First-principles data

r²SCAN+rVV10 with HSE06 band edges predicts that N substituting for Se in Zn<sub>2</sub>TeSe (space group P3m1) (under the most favorable growth conditions for the defect) has a formation energy with Fermi level at valence band top (charge 0) of 2.33 eV and a formation energy with Fermi level at valence band top (charge -1) of 2.41 eV. r2SCAN predicts that the neutral Cr vacancy in CrAu<sub>4</sub> (space group I4/m) (under chromium-rich conditions) has a formation energy of 0.84 eV. r2SCAN predicts that a pair made of Cd substituting for Ga and the Ga vacancy in GaN (gallium nitride) (remark: Cd_Ga–v_Ga(0) can rearrange into a lower defect; the host may rearrange around Cd_Ga–v_Ga(0); Cd_Ga–v_Ga can rearrange into a lower defect) has a binding energy (positive if they attract) (Cd_Ga(-1) + v_Ga(+1) → Cd_Ga–v_Ga(0)) of 0.82 eV. r2SCAN gives MgBe<sub>2</sub>N<sub>2</sub> (10-12) (space group P-3m1) (N termination above Be) an outer atoms move out from slab middle (N) of -0.10 Å. r²SCAN+rVV10 with HSE06 band edges gives Be substituting for Al in AlSb (aluminum antimonide) (under the most favorable growth conditions for the defect) a formation energy with Fermi level in mid gap of -0.02 eV. r²SCAN with HSE06 band edges gives an O self-interstitial in spinel magnesium orthosilicate (remark: further charges may be stable) a zero phonon line (hole capture at charge -2) of 4.25 eV, a relaxation energy (hole capture at charge -2) of 1.31 eV, a mean phonon energy (hole capture at charge -2) of 74 meV, a lower bound on the Huang Rhys factor (hole capture at charge -2) of 17.7, a classical barrier to nonradiative capture (hole capture at charge -2) of 1.65 eV and an emission peak if radiative (hole capture at charge -2) of 2.94 eV. HSE06 gives Ge diffusing interstitially in orthorhombic disilicon dinitride oxide (net charge 0) a migration barrier (along [0 0 1]) of 0.81 eV. HSE06 predicts that F on O's site next to a vacancy of Ge in alpha-quartz GeO2 (space group P3121) (remark: F_O–v_Ge(+1) can rearrange into a lower defect; F_O–v_Ge can rearrange into a lower defect; v_Ge can rearrange into a lower defect) has a binding energy (positive if they attract) (Fermi level at mid-gap) of 2.41 eV.